DFT results

formula  space group  functional  remark  result
Zn$_{15}$Al$_{4}$O$_{20}$  I$\bar{4}$  DFT (r2SCAN)  -  compression modulus 134 GPa
Mg5Sn3(CN2)2N6  R-3m  hybrid DFT (HSE06)  -  theoretical E$_{g}$ (direct) 3.38 eV
Ti2AlB6  P6/mmm  r2SCAN+rVV10  -  net spin moment 0.0 μB per atom
Sr(ClO3)2  P21  DFT (r2SCAN)  without LO-TO splitting  highest optical phonon frequency at Γ 1015 cm^-1
Sc$_{7}$As$_{3}$Se$_{6}$  P4/mmm  hybrid DFT (HSE06)  -  theoretical E$_{g}$ 0.2 eV
MgGa$_{2}$SiN$_{4}$  Pmn2$_{1}$  DFT (r2SCAN)  -  theoretical E$_{g}$ 3.6 eV
NiW$_{2}$S$_{6}$  P$\bar{3}$m1  r2SCAN+rVV10  -  average volume per atom 18 Å^3/atom
KTiSb  P4/nmm  DFT (r2SCAN)  the magnetic order is undecided  net spin moment 0.7 μB per atom
PtTiO$_{4}$(100) surface  Cmmm  r2SCAN+U  -  surface energy per unit area 1.5 J m⁻²
CdIn  P4/nmm  r2SCAN+rVV10  -  E$_{form}$ 0.0 eV atom⁻¹
Mn$_{2}$Al$_{3}$Ge(10$\bar{1}$) surface  C2  DFT (r2SCAN)  -  surface energy per unit area 1.1 J m⁻²
CoTi$_{6}$N$_{4}$  Cmcm  DFT (r2SCAN)  -  D$_{calc}$ 5.59 g/cm³; energy relative to the most stable decomposition products 20 meV atom⁻¹; E$_{coh}$ 6.26 eV atom⁻¹; total DOS at the Fermi energy 0.48 per eV per atom